MgMnC2O6 in No. 148, -0.5% isotropic strain within the (10-10) plane; LDA; largest atomic spin magnetic moment 4.815 μB
Mg3STe2 in No. 164; vdW-DF-cx; me* 0.26 mₑ